First-principles data

Calculations on tetragonal RhMnO4 [I41md] with DFT-HSE06 yield a theoretical electronic band gap of 1.38 eV.